aluminum tetraoxycarbide (Al4CO4) in #36, Au-for-Al substitution (site 3 of 3), substitution level 1/24 by DSH => calculated electronic gap between occupied and empty levels 3.252 eV
TiCo2Sn in #123, (110) surface, slab thickness = 8.7 Å by v2-sregTM (remark: doubtful) => maximum spin magnetic moment on a single atom 0.920 μ_B
Pd4AuZn5 in #123, neutral missing Zn atom (site 2 of 3), 40-atom simulation cell by PBEsol => density of states N(E) averaged over approximately EF ± 0.4 eV 0.252 states/eV per atom
SrAuAg in #62, Ca-for-Sr substitution, substitution level 1/8 by r2SCAN => density of states N(E) averaged over approximately EF ± 0.4 eV 0.324 states/eV per atom